{"formula": "diamond cubic Si", "sg": "Fd-3m", "case": "(110) surface, 7.7 Å film, hydrogen-capped", "xc": "revTPSS", "ionization energy [eV]": 4.84}
{"formula": "L12 PdNi3", "sg": "Pm-3m", "case": "Au(Ni), 4.17% Au doping", "xc": "DFT (PBE)", "unit-cell edge length a [Å]": 3.666, "average distance from the dopant site to its 12 nearest neighbors [Å]": 2.662, "ΔV/V (per-atom volumes) [%]": 1.832}
{"formula": "spinel magnesium chromite", "case": "Mn(Cr), 25% Mn doping", "xc": "r2SCAN meta-GGA", "remark": "not the ground state", "unit-cell edge length a [Å]": 8.379, "average distance from the dopant site to its 6 nearest neighbors [Å]": 2.027, "ΔV/V (per-atom volumes) [%]": 0.733}
{"formula": "Ga2AlAs2Sb", "sg": "Cm", "case": "(010) surface, 6.3 Å film", "xc": "DFT (PBE)", "mean NN distance [Å]": 2.515, "height difference between the highest and lowest nuclei in the film [Å]": 4.859, "shortest interatomic distance [Å]": 2.454}
{"formula": "BiInSe3", "sg": "R3m", "case": "nanosheet, 3-layer-thick film", "xc": "PBEsol+D3(BJ)", "remark": "doubtful", "E_vac − E_CBM [eV]": 5.50}
{"formula": "LaFe4Sb12", "sg": "Im-3", "xc": "DFT (PBE)", "DOS within ~0.4 eV of EF [states/eV per atom]": 0.360, "DOS spin polarization near EF [%]": -41.89, "largest single-site spin moment (m_max) [Bohr magnetons]": 0.309}
{"formula": "sodium yttrium sulfide (NaYS2)", "sg": "R-3m", "xc": "r2SCAN meta-GGA", "mean clamped-ion dielectric constant": 4.739, "n∞ (orientational average)": 2.177, "birefringence (ne − no)": -0.256}
{"formula": "BiCuSeO", "sg": "P4/nmm", "case": "(100) facet, film 5.9 angstroms in thickness", "xc": "DFT (PBE)", "mean NN distance [Å]": 2.317, "height difference between the highest and lowest nuclei in the film [Å]": 4.503, "shortest interatomic distance [Å]": 2.192}